DFT-HSE06 predicts that Co substituting for Ni (10-fold site) in PtPd3Ni4Si8 (space group Pm) (1 in 8) has a substitutional energy of 0.23 eV.
DFT-PBEsol gives Ca substituting for Y in Y2WO6 (space group P42/mnm) (1 in 8) (remark: doubtful) a substitutional energy of 3.55 eV.
DFT-HSE06 predicts that a molybdenum-for-zirconium substitution in Ba₂O₆ScZr (space group Fm-3m) (substituted fraction x = 1/4) (remark: doubtful) has a DOS within ~0.4 eV of EF of 0.190 states/eV per atom.
DFT-HSE06 gives neutral mercury on the zinc site (site 1 of 5) in HgSe₆Zn₅ (space group P1) (24-atom simulation cell, with respect to the elemental phases) (remark: doubtful: it includes the strain energy of another functional's geometry) a ΔEf of 1.29 eV.
DFT-PBEsol predicts that a neutral vacant indium site in AgAu₂InSb₂ (space group P-4m2) (24-atom simulation cell, with respect to the elemental phases) has a ΔEf of 0.21 eV.
DFT-PBEsol gives a neutral Al-on-Fe antisite in NbMnFeAl (space group F-43m) (32-atom cell, from the pure elements) a ΔEf of 0.77 eV.
mBEEF gives the (010) surface of Cu2SbTe3 (space group Cc) (14.7 Å film) (remark: doubtful: it includes the strain energy of another functional's geometry) a γ_surf of 0.05 J/m².
rVV10 predicts that a free-standing 2D crystal of Hf₂Se₁₀Sn₂Ta (space group C2/m) (2L) has a calculated energy gap of 0.00 eV.
SevenNet-l3i5 (machine-learned potential) predicts that the (100) surface of YAsO (space group Imm2) (5.9 Å film) (remark: doubtful: the cell's symmetry or starting geometry may have kept it from a lower structure) has a γ_surf of 0.96 J/m².
DFT-HSE06 gives Te substituting for Se (site 5 of 5) in Sn4Ge4SSe7 (space group Pm) (1 in 14) a calculated largest energy gap near the Fermi level of 1.090 eV and a calculated HOMO-LUMO gap of 1.090 eV.
DFT-PBEsol gives Co₄Ni(001) (space group Immm) (6.1 Å thick film) a mean nearest-neighbour (NN) spacing of 2.359 Å, a film thickness (nucleus to nucleus) of 4.692 Å and a min. internuclear distance of 2.346 Å.
DFT (LDA) gives Cu₃Ge₂NiSi₂Sr₄ (space group Fmm2) (remark: doubtful: it includes the strain energy of another functional's geometry) a mixing enthalpy with respect to P4mm Sr₂Ni₂GeSi and P4mm Sr₂Cu₂GeSi of 6.965 meV per atom.
DFT-r2SCAN predicts that a neutral Pt vacancy (4-fold site) in LaPt6Ge3Si (space group P-6m2) (33-atom cell) has an average outward breathing displacement of the defect's nearest neighbours of -0.149 Å and a maximum host-atom displacement of 0.245 Å.
HISS gives InIr₂O₆(11-20) (space group P-31m) (5.1 Å thick film) a largest local spin magnetic moment μ_spin of 0.680 Bohr magnetons.
PET-OMAD-S (machine-learned potential) predicts that Ca₂SrTe₃ (space group P-3m1) has an elastic tensor component C44 of 31.22 GPa, a Voigt-Reuss-Hill Poisson ratio ν_VRH of 0.225, a longitudinal sound velocity vl (polycrystalline) of 3.775 km s⁻¹, an isotropic aggregate VS of 2.248 km s⁻¹ and a Debye temperature derived from elastic moduli of 231.7 K.
DFT-HSE06 gives Sc4Mn4Pb3Si (space group I4mm) a calculated energy gap of 0.00 eV.
DD-RSH-CAM predicts that a palladium-for-niobium substitution in fergusonite LaNbO₄ (space group C2/c) (substituted fraction x = 1/4) has a calculated HOMO-LUMO gap of 2.480 eV, a net spin magnetisation per cell of 1 Bohr magnetons and a largest local spin magnetic moment μ_spin of 0.279 Bohr magnetons.
DFT-PBEsol predicts that a neutral Si vacancy (site 3 of 5) in Ge4Si7C (space group R3) (24-atom cell) has a calculated HOMO-LUMO gap of 0.000 eV.
r2SCAN+SOC gives Y3AuAl3Si2 (space group P-62m) an average volume per atom of 19.7 Å³ per atom.
DFT-r2SCAN gives Ca₆IrSr₂(111) (space group Fm-3m) (19.5 Å thick film) (remark: doubtful) a DOS within ~0.2 eV of EF of 0.781 states/eV per atom.
DFT-HSE06 gives Ga₂Te₃ (space group Cc) a formation enthalpy of -0.42 eV per atom. Experiment gives Ga2Te3 (α, F-43m) a formation enthalpy of -239 kJ/mol.
DFT-PBEsol gives BaCa(100) (space group P4/nmm) (9.3 Å thick film) a work function φ of 2.55 eV.
r2SCAN+SOC gives neutral silver on the scandium site (14-fold site) in Ag₂AlSc₄Zn (space group R-3m) (32-atom simulation cell, with respect to the elemental phases) (remark: doubtful: it includes the strain energy of another functional's geometry) a ΔEf of 0.83 eV.
DFT-r2SCAN gives RbS₄TlY₂ (space group P-6m2) an average volume per atom of 26.8 Å³ per atom.
DFT-r2SCAN predicts that the (100) surface of Y2Sc2AlN5 (space group C2/m) (14.1 Å film) (remark: doubtful: the gap is so narrow that the bands may be crossed or inverted) has a calculated Eg (direct) of 0.082 eV.
r2SCAN+SOC predicts that a neutral W vacancy (next to 3 Nb and 5 W) in NbW2 (space group P-3m1) (36-atom cell, Nb-rich) (remark: doubtful: it includes the strain energy of another functional's geometry) has a ΔEf of 4.14 eV.
DFT-HSE06 predicts that Al₃As₂P(100) (space group Cmc2₁) (11.9 Å thick film) has a VBM depth below vacuum of 6.02 eV.
DFT-r2SCAN gives IrO₆Ru₂ (space group P-3m1) an average volume per atom of 9.4 Å³ per atom.
PET-MAD-S 1.6 (machine-learned potential) predicts that NbTaW₄(10-10) (space group P-3m1) (11.7 Å thick film) has a γ_surf of 3.46 J/m².
DFT-r2SCAN predicts that a neutral vacant thallium site in Cl₆OsTl (space group R-3m) (32-atom host supercell) (remark: doubtful) has a net spin magnetisation per cell of 0.001 Bohr magnetons and a largest local spin magnetic moment μ_spin of 1.644 Bohr magnetons.
r2SCAN+D3(BJ) gives As₃S₆Sc (space group P2₁/m) a calculated largest energy gap near the Fermi level of 0.777 eV and a calculated HOMO-LUMO gap of 0.777 eV.
r2SCAN+D3(BJ) gives AgAl₂CuSe₄(100) (space group I-42m) (8.4 Å thick film) (remark: doubtful: it includes the strain energy of another functional's geometry) a γ_surf of 1.15 J/m².